DFT results

InGaZnO4 (amorphous, low density, 5.53 g/cm³), O atom (neighbours In at 2.09 Å (which has 5 O), In at 2.20 Å (5 O), In at 2.23 Å (6 O), In at 2.30 Å (6 O); 2.4 Å from the defect) at an O vacancy (charge +1; the missing O was bonded to 2 In and 2 Ga; nearest metals Ga at 1.9 Å, In at 2.1 Å, Ga at 2.5 Å, In at 2.6 Å and Ga at 3.4 Å) by LAK on r2SCAN geometries (remark: a learned potential made the glass; this form is never the stable one in HSE06) → local s spin magnetization inside the PAW sphere 0.007 electrons, p component of the local spin magnetization in the PAW sphere 0.046 electrons